Computed values

1. Mg4BiSbAs2O12 (#38): DFT-LDA average high-frequency dielectric constant 3.590, directionally averaged long-wavelength refractive index 1.895
2. LaIn2O4I (#123): r2SCAN meta-GGA V/N 18 Å3/atom
3. W-Ta compound W3Ta (#166): DFT (PBEsol) formation energy -0.1 eV atom⁻¹
4. Ca2RuZn3 (R-3m): TPSS density of states N(E) averaged over approximately E_F ± 0.2 eV 0.526 states/eV per atom
5. MgHgS2 (P-4m2): DFT-LDA formation energy -0.9 eV atom⁻¹
6. Ga2SeS4 (#12): r2SCAN+D3(BJ) calculated E_gap 1.7 eV
7. titanium molybdenum niobium carbide (TiMo2NbC2) (#6): DFT (PBEsol) bulk modulus B 240 GPa
8. Ta2V2C3 (R3m): DFT-LDA (remark: doubtful: it includes the strain energy of another functional's geometry) formation energy -0.5 eV atom⁻¹
9. Ta-Nb-Mn compound TaNb2Mn3 (#123): DFT (PBEsol) formation energy -0.2 eV atom⁻¹
10. lanthanum palladium copper germanide (La2PdCuGe2) (#187), +2.4% [1-100] uniaxial strain: r2SCAN meta-GGA V/N 23 Å3/atom
11. KNaCdSnS4 (#82): r2SCAN+D3(BJ)-ATM formation energy -1.1 eV atom⁻¹
12. In2Al3As3Bi2 (#44): HSE06 hybrid DFT calculated E_gap 0.2 eV